DFT results

Compound & Case & Method & Remark & Result \\
\hline
V_O in a-InGaZnO$_4$ & 168-atom sample no. 6 & HSE06 & a learned potential made the glass; not checked against measurements & long-range migration barrier from the deepest site (charge +2) 1.41 eV \\
an O vacancy in amorphous In-Ga oxide (In:Ga = 2:1) & mean over samples & HSE06 (relaxed in HSE06) & a learned potential made the glass; not checked against measurements & long-range migration barrier from the deepest site (charge +2) 1.33 eV \\
O-vacancy defect in an a-Ga-Zn-O film composition of Ga:Zn = 1:5 (atomic) & 150-atom sample no. 5 & HSE06 & a learned potential made the glass; not checked against measurements & long-range migration barrier from the deepest site (charge +2) 1.53 eV \\
interstitial H in amorphous In-Ga oxide (In:Ga = 1:1) & 180-atom sample no. 8 & HSE06 & a learned potential made the glass; the activation energy is too high, to judge by measurements & long-range migration barrier from the deepest site (charge +1) 1.61 eV \\
a-In-Ga-Zn-O (In:Ga:Zn = 1:3:2) containing an H_i defect & 168-atom sample no. 1 & HISS & a learned potential made the glass; the activation energy is too high, to judge by measurements; the highest saddle's energy is only estimated & long-range migration barrier from the deepest site (charge +1) 1.54 eV \\
O-vacancy defect in an a-In-Ga-O film composition of In:Ga = 3:1 (atomic) & 180-atom sample no. 2 & r²SCAN & a learned potential made the glass; not checked against measurements & long-range migration barrier from the deepest site (charge +2) 1.55 eV \\
H interstitial defect in amorphous In$_2$O$_3$ & 180-atom sample no. 6 & r²SCAN & a learned potential made the glass; the activation energy is too high, to judge by measurements & long-range migration barrier from the deepest site (charge +1) 1.46 eV \\